interstitial O near the interface of amorphous Al2O3 on amorphous SiO2, 0.9 Å into the amorphous Al2O3 from interface 2, bonded to 4 Al at charge +2, bonded to 4 Al at charge -2; DFT-HSE06 (remark: one site in one model; a metastable level; the defect moves or rebonds away from this site; a charge may be bound only by the small cell; this method missed its lab check); vertical level above valence band of amorphous Al2O3 (charge -1 to -2): 3.09 eV; relaxation energy after the vertical transition (charge -1 to -2): 1.95 eV; mass-weighted displacement ΔQ between the charge states (-1/-2): 3.2 amu^½ Å